DFT results

RPBE//rev-vdW-DF2 predicts that the reaction of adsorbed cyclo[C(CC)CHCHCHCHCH] with adsorbed O to adsorbed cyclo[C(CC)CCHCHCHCH] and OH on Ru(10-15) (remark: not checked against measurements) has a ΔE_r (each adsorbed species calculated separately) of 0.46 eV.
r2SCAN+rVV10//rev-vdW-DF2 gives the dissociation step *Mo(C2H4)Cl3 → *MoCl3 + *C2H4 on the (110) facet of Mo (remark: this method puts whole depositions too far uphill) a ΔE_r (each adsorbed species calculated separately) of 0.49 eV.